DFT results

compound, space group, theory, result
orthorhombic CdPtSc, Cmcm, r2SCAN, bulk elastic modulus 115 GPa
orthorhombic CaBaNa, Imma, r2SCAN+rVV10, E_f 0.02 eV per atom